Computed values

Crystal; Symmetry; System; Theory; Remark; Result
methyl-terminated amorphous SiO2 with residual OH (2.8 Si-CH3 and 1.4 OH per nm²), a model of SiOCH; -; "reaction O-[C3H9Si]* + Ta(NtBu)(NMe2)3 → O-Ta(NtBu)(NMe2)2* + [C3H9Si]NMe2 (Ta(NtBu)(NMe2)3 = (tert-butylimido)tris(dimethylamido)tantalum) at a full inhibitor layer of (dimethylamino)trimethylsilane (bound by SiMe3(NMe2) + H* → SiC3H9* + C2H7N; 0.7 per nm²), 1.45 nm² surface unit cell"; r2SCAN+rVV10; "not checked against measurements; from a constrained structure, not a true saddle; one patch of a glass that a learned potential made; the slab may have a lower form"; "transition-state energy (relative to the separated reactants) 0.79 eV; activation barrier (from the adsorbed state) 1.72 eV"
amorphous SiBCN (hydrogen content 8 at.%, cell composition Si28B24N54C8H10); -; reaction B-N + NH3 → B-NH2 + H-N of one molecule with one B-N bond, local geometry of one bond chosen for a low-lying saddle point: length 1.46 Å, target B attached to 1 N and 2 C, departing N attached to 1 B and 2 Si at 98° and 130° relative to the bond; PBE0-D3(BJ) on r2SCAN+rVV10 geometries; "the same calculation in r2SCAN+rVV10 missed its lab check on reaction energies; the glass is a bond-switching model; this glass's gap and easiest reactions may be those of defects; the attacked bond doesn't fully break"; reaction energy (from the free gas and the empty glass, negative if favourable) -0.83 eV
Se-doped GaN (P63mc, 1.39% of N sites substituted, 6.1×10²⁰ cm⁻³); -; periodic dopants in charge state q = 0, undoped lattice parameters from r2SCAN, w/o SOC; LAK on r2SCAN geometries; the same calculation in HSE06 missed its lab check; "calculated change in the band gap (undoped host with as many electrons in jellium) -0.010 eV; rise of the absorption edge (undoped host with as many electrons in jellium) 1.041 eV; optical effective mass (undoped host with as many electrons in jellium) 0.373 m_e; unscreened plasma energy (undoped host with as many electrons in jellium) 1.50 eV"
HI bound to hydroxylated monoclinic HfO2(-111), areal OH densities: terminal 2.3/nm², bridging 2.3/nm²; -; non-dissociative adsorption, θ = 0.76 nm⁻²; RPBE-D3//r2SCAN+rVV10; "not checked against measurements; at best metastable, as a reacted form is lower in r2SCAN+rVV10"; adsorption energy (negative if bound) -0.43 eV
gas-phase silylation Rh(C2H4)2(acac) + SiH4 → Rh(C2H4)2(SiH3) + Hacac; -; Hacac: acetylacetone (enol), acac: acetylacetonate; ωB97M-V//ωB97X-D3(BJ); -; "Eckart tunneling factor at the highest transition state (100 °C) 1.1; Eckart tunneling factor at the highest transition state (200 °C) 1; Eckart tunneling factor at the highest transition state (300 °C) 1; Eckart tunneling factor at the highest transition state (400 °C) 1"
HfCl4 adsorbed on the clean, buckled-dimer Si(100)-p(2×2) surface; -; coverage 0.85 per nm², reacted: split into HfCl2 (on Si) and 2 × Cl (on Si), 2 Hf-Cl bonds opened; HSE06-D3//r2SCAN+rVV10; "the same calculation in r2SCAN+rVV10 missed its lab check; other products may be lower"; reactive adsorption energy from the gas (negative if exothermic) -2.68 eV
glassy InGaZnO4; -; "In atom (bonded to 6 O; 3.92 Å from the defect) at an O vacancy (charge 0; the missing O was bonded to 1 In and 3 Zn; nearest metals Zn at 1.6 Å, In at 1.7 Å, Zn at 1.8 Å, Zn at 2.8 Å and Zn at 3.3 Å)"; r2SCAN; "such values missed their lab check, which had only other elements; a learned potential made the glass; includes a lasting rearrangement of the glass; the sign means little, as η is near 1"; "quadrupole coupling C_Q of ¹¹⁵In -112 MHz; field-gradient asymmetry η 0.95"
reaction Sc(Me-amd)Cp2* + H* → Sc(Me-amd)(Cp)* + CpH* on Al/Sc-terminated Al3Sc(111); -; Me-amd: N,N'-dimethylacetamidinate; RPBE//rev-vdW-DF2; "the path may rise further; only an estimate, as no saddle converged"; activation barrier from the separately adsorbed reactants 1.45 eV
the reaction CH2CHC(O)CHCHCHCH* + O* → CH2CHC(O)CHCHCHC* + OH* on Ni(111); -; -; rev-vdW-DF2; "not checked against measurements; close to its periodic image, so may depend on the cell's size"; reaction energy (each species adsorbed separately) 0.18 eV
theta-aluminum oxide; -; oxygen divacancy (VO–VO), most favourable atomic arrangement for each defect charge; HSE06; not checked against measurements; "lowest principal value of the elastic dipole (positive if it expands the crystal) (charge +2, Fermi level at the valence band top) -2.2 eV; middle principal value of the elastic dipole (positive if it expands the crystal) (charge +2, Fermi level at the valence band top) 1.5 eV; highest principal value of the elastic dipole (positive if it expands the crystal) (charge +2, Fermi level at the valence band top) 7.6 eV"
gaseous InFCl2; -; name: dichlorofluoroindium; B2GP-PLYP-D3(BJ)//ωB97X-D3(BJ); not checked against measurements; "vertical ionization energy 12.04 eV; adiabatic ionization energy 11.34 eV; vertical electron affinity 1.24 eV; adiabatic electron affinity 2.44 eV; anion vertical detachment energy 3.50 eV"
gaseous Nb(NtBu)H2; -; name: (tert-butylimido)dihydridoniobium; PBE0-D3(BJ)//ωB97X-D3(BJ); not checked against measurements; "vertical ionization energy 7.13 eV; vertical electron affinity 0.51 eV; adiabatic electron affinity 1.06 eV; anion vertical detachment energy 1.56 eV"
bixbyite In2O3; Ia-3; Ge on In's site next to interstitial F, charge +1, spin 1/2, on the In site with 6 O at a mean 2.18 Å, about C1 symmetry, nucleus: In with 1 F at 2.14 Å and 6 O at 2.14 to 2.29 Å, 2.29 Å from the atom with the most spin; r2SCAN on HSE06 geometries; "a lower, rearranged state exists; the isotropic part lacks core polarization"; "isotropic ¹¹⁵In hyperfine coupling a -31.6 MHz; axial ¹¹⁵In hyperfine coupling b (A∥ = a + 2b) -1.04 MHz"
dissociative electron ionisation of an isolated CrCl molecule (products: Cr, Cl⁺, 2 e⁻); -; -; CCSD(T)//ωB97X-D3(BJ); not checked against measurements; thermochemical threshold energy at 0 K 16.78 eV
V_O near the a-Hf0.5Zr0.5O2/a-SiO2 interface; -; 5.6 Å inside amorphous Hf0.5Zr0.5O2 from interface 1, site with 3 bonds to Zr, E_F set at E_V of amorphous Hf0.5Zr0.5O2, exchange with O2 molecules; HISS; "one site in one model; not checked against measurements"; "formation energy (charge +1) 1.42 eV; formation energy (charge 0) 6.39 eV; formation energy (charge -2) 17.21 eV"
SiH2(NEt2)2 adsorbed on bare TiN(100); -; non-dissociative adsorption, θ = 0.56 nm⁻²; rev-vdW-DF2; the same calculation in r2SCAN+rVV10 missed its lab check; adsorption energy (negative if bound) -2.24 eV
cyclo[BBB](ads) on Ru(10-15); -; -; optB88-vdW//rev-vdW-DF2; the same calculation in rev-vdW-DF2 missed its lab check; formation energy (against BH3(g) and H2(g)) -3.82 eV
wurtzite aluminum nitride; P63mc; substitutional Si impurity at the N site (SiN), total spin moment of 2 μB in the +1 charge state and 1 μB in the 0 charge state; HSE06; such energies were too low in their lab check; "vertical emission energy if radiative (electron capture at charge +1) 2.53 eV; vertical photoionization energy (electron release from charge 0) 4.08 eV; vertical emission energy if radiative (hole capture at charge 0) 1.52 eV; vertical photoionization energy (hole release from charge +1) 3.06 eV"
the aqueous equilibrium [Cu(H2O)6]²⁺ + C4H4O6²⁻ ⇌ [Cu(C4H4O6)(H2O)3] + 3 H2O; -; ligand, in any protonation state: L-tartrate; ωB97M-V/SMD//B3LYP-D4 with 12 explicit outer waters; "this method missed its lab check; the method's mean absolute error on like measurements is 1.8 log units"; "log10 of the binding constant at 25 °C 9.8; standard Gibbs energy of reaction at 25 °C -56.0 kJ/mol"
Ni2Al3; P-3m1; Ni excess of 0.2 at.%; r2SCAN + transition-state theory with r2SCAN vibrations; "this method missed its lab check on diffusion in compounds; leaves out a mechanism that could be faster; a lower path may exist"; "Arrhenius activation energy at 300 °C of the net-transport (not tracer) diffusivity of Ni (in the basal plane) 2.68 eV; log10 of the net-transport (not tracer) diffusivity of Ni in cm²/s at 100 °C (in the basal plane) -39.0; log10 of the net-transport (not tracer) diffusivity of Ni in cm²/s at 300 °C (in the basal plane) -26.4; log10 of the net-transport (not tracer) diffusivity of Ni in cm²/s at 400 °C (in the basal plane) -22.9; prefactor of the net-transport (not tracer) diffusivity of Ni (in the basal plane) 0.001 cm²/s; activation volume of the net-transport (not tracer) diffusivity of Ni (in the basal plane) 0.34 atomic volumes"
pristine Mo(110); -; "reaction [C6H5N]H* + Ru(EtCp)2 → [C6H5N]Ru(EtCp)* + EtCpH (Ru(EtCp)2 = bis(ethylcyclopentadienyl)ruthenium) at a full inhibitor layer of aniline (bound by aniline → C6H6N* + ½ H2; 2.6 per nm²), 1.54 nm² supercell, gas pressure 10 Pa"; transition-state theory on optB88-vdW//r2SCAN+rVV10; "not checked against measurements; with estimated vibrations"; log10 of the rate constant of the reaction from the adsorbed state in s⁻¹ (250 °C) -16.2
single Zn atom on free-standing ML 1H-MoSe2 with a pair of nearest-neighbour vacant Se columns; -; -; HSE06+rVV10 on r2SCAN+rVV10 geometries; the same calculation in r2SCAN+rVV10 missed its lab check; "binding energy (at its deepest site, against the free atom, positive if bound) 1.91 eV; energy relative to the free atom (at the transition state for passing through) -1.61 eV; energy relative to an adatom on the pristine sheet (at its deepest site) -1.68 eV; energy relative to an adatom on the pristine sheet (at the transition state for passing through) -1.38 eV"
reaction star-C4* → CCC* + C* on Si-terminated IrSi(011) (axes b < a < c); -; star-C4: three bare carbon atoms around a fourth; r2SCAN+rVV10//rev-vdW-DF2; not checked against measurements; reaction energy (each species adsorbed separately) 0.30 eV
T-phase (P42/nmc) ZrO2 (101) film with 2 layers of metal ions and vacuum on both sides; -; 4 adsorbed H2O per face per 45 Å² surface unit cell, indices based on a 3.6 × 3.6 × 5.2 Å unit cell; HSE06 on r2SCAN+rVV10 geometries; not checked against measurements; "energy relative to the bulk monoclinic (P21/c) phase and free H2O at 0 K -55.8 meV per cation; energy of the crystal that it was cut from relative to the bulk monoclinic (P21/c) phase 95.3 meV per cation"